V_O–S complex near the a-SiO2/a-InGaZnO4 interface, model 2 (distance from interface 1 into the amorphous InGaZnO4: 6.6 Å) was studied in TASK (remark: one site in one model; the glass itself may hold the carrier; the same calculation in HSE06 missed its lab check), where its transition level above valence band of amorphous InGaZnO4 (+2/0) equals 0.46 eV.
an O vacancy with added SH near the interface of amorphous Al2O3 on amorphous InGaZnO4 (0.6 Å into the amorphous Al2O3 from interface 1) was studied in HSE06 (remark: one site in one model; a metastable level; the glass itself may hold the carrier; the passivant doesn't stay bonded at the defect; includes a wider rearrangement of the stack; this method missed its lab check), where its transition level above valence band of amorphous InGaZnO4 (+2/+1) equals 0.86 eV.